baddeleyite-type HfO2, B in an interstitial position, charge -2, spin 1/2, about C1 symmetry, nucleus: Hf with 7 O at 2.12 to 2.34 Å and 1 B at 2.26 Å, 2.26 Å from the atom with the most spin
functional: DD-PBE0 on HSE06 geometries
remark: hardly checked against measurements for such a metal; this charge is never the stable one; the orbital term is left out, and may be large; the isotropic part lacks core polarization
isotropic hyperfine coupling constant of ¹⁷⁷Hf: 11.6 MHz
axial part (A∥ − A_iso)/2 of the ¹⁷⁷Hf hyperfine tensor: 2.67 MHz